Within r²SCAN, hexagonal P3 V5 [P6_3/mcm] is found to have a formation energy per atom of -0.9 eV atom⁻¹. Within r²SCAN, the tetragonal Au2 Ba1 In1 Sn1 (001) surface [P4/nmm] (half a plane of Ba termination above In and, on the other side, half a plane of Ba termination above Au) is found to have an average surface energy of 0.78 J/m2 and a mean direction-averaged surface stress (tensile positive) of -0.2 N/m.